DFT results

ordered Si₀.₅Ge₀.₅O₂ (P6₃mc) by SevenNet-0 (machine-learned potential) (remark: doubtful: the cell and its end members may not have kept one structure) => energy relative to the composition-weighted average of SiO₂ and GeO₂ in their P63/mmc forms 2.124 meV/atom